{"formula": "gaseous RuCl2(CO)4", "case": "name: tetracarbonyldichlororuthenium", "xc": "ωB97M-V//ωB97X-D3(BJ)", "RMS orbital radius r_rms of the additional electron in the fragmented negative ion [Å]": 1.8}